Simulation summary

compound & symmetry & system & theory & bulk elastic modulus [GPa] & measured \\
\hline
rhombohedral Pb$_4$Te$_3$Se & R3m, #160 & - & DFT-PBEsol & 39 & - \\
InGa2NAs2 & P3m1 & - & DFT-PBE & 65 & - \\
rhombohedral Cd$_7$ZnS$_4$Te$_4$ & R3m, #160 & - & Stillinger-Weber (force field) & 53 & - \\
tetragonal MgO & P4$_2$/mnm, #136 & - & PET-OMat-S (machine-learned potential) & 106 & MgO (Fm-3m): bulk modulus 160.3 GPa (ground-state structure, not zinc-blende) \\
trigonal Pb$_2$CdSeTe$_2$ & P-3m1, #164 & - & DFT-PBE & 44 & - \\
cubic CsRbSnBr$_6$ & F-43m, #216 & - & DFT-PBE & 8 & - \\
Zr4TiN5 & C2/m & - & PET-OMat-S (machine-learned potential) & 233 & - \\
Si-III & - & - & MACE-MPA-0 (machine-learned potential) & 67 & bulk modulus 117 GPa (Si-III (bc8), pressure derivative fixed at 5, compression) \\
cubic K$_2$TeCl$_6$ & Fm-3m, #225 & in the Tl$_2$TeCl$_6$ lattice & DFT (LDA) & 26 & - \\
LaScO3 & P2/m & - & DFT-PBEsol & 125 & - \\
monoclinic InAsAlN$_3$ & P2$_1$, #4 & - & PET-OMat-S+D3(BJ) (machine-learned potential) & 127 & - \\
trigonal Al$_4$PAs$_2$Sb & P3m1, #156 & - & DFT-r2SCAN & 72 & - \\